Calculated properties

Task: estimate the r²SCAN on HSE06 geometries result for substitutional Au complexed with the vanadium interstitial in diamond cubic Si (#227) (charge +2, spin 1, about C2v symmetry, nucleus: Au with 4 Si at 2.42 to 2.48 Å and 1 V at 2.75 Å, part of the defect, 2.75 Å from the atom with the most spin) (remark: transition-metal guests' couplings missed their lab check).
Answer: ¹⁹⁷Au isotropic hyperfine coupling constant 6.98 MHz and dipolar part T of the ¹⁹⁷Au hyperfine coupling (A∥ = a_iso + 2T) -3.31 MHz

Task: estimate the r²SCAN on HSE06 geometries result for substitutional Au (Au_C) in cubic diamond (C) (charge +2, spin 1/2, about C3v symmetry, nucleus: Au with 7 C at 1.89 to 2.54 Å, part of the defect, 1.89 Å from the atom with the most spin) (remark: transition-metal guests' couplings missed their lab check; the orbital term is left out, and may be large).
Answer: ¹⁹⁷Au isotropic hyperfine coupling constant -48.9 MHz and dipolar part T of the ¹⁹⁷Au hyperfine coupling (A∥ = a_iso + 2T) 37.0 MHz

Q: What does r²SCAN on HSE06 geometries give for Au on Ga's site in wurtzite GaN (P63mc) (charge 0, spin 1, about Cs symmetry, nucleus: Au with 4 N at 2.12 to 2.20 Å, part of the defect and with the most spin) (remark: transition-metal guests' couplings missed their lab check; the ground state is unsure; the orbital term is left out, and may be large)?
A: The ¹⁹⁷Au isotropic hyperfine coupling constant is -74.6 MHz and the dipolar part T of the ¹⁹⁷Au hyperfine coupling (A∥ = a_iso + 2T) is -5.15 MHz.